Computed values

With anisotropic Eliashberg theory in PBEsol, we obtain for Zr3Zn [P4/mmm, tetragonal] a superconducting temperature by anisotropic Eliashberg theory of 4.6 K.
With anisotropic Eliashberg theory in PBEsol, we obtain for Mg3Pd2Bi [P4/mmm, tetragonal] a superconducting temperature by anisotropic Eliashberg theory of 0.7 K.